Calculated properties

1. HfO₂ (hafnia) (Pca2₁, No. 29), Ta atom occupying a Hf lattice site complexed with a Sr atom occupying a Hf lattice site (Ta_{Hf}–Sr_{Hf}), 0 charge state, S = 1/2, symmetry close to C1: r2SCAN on HSE06 geometries (remark: this charge is never the stable one; the electron may be partly the host's own) total spin population on the Hf atoms -0.02 electrons, total spin population on the O atoms 1.00 electrons, total spin population on the Sr atoms 0.02 electrons, total spin population on the Ta atoms 0.00 electrons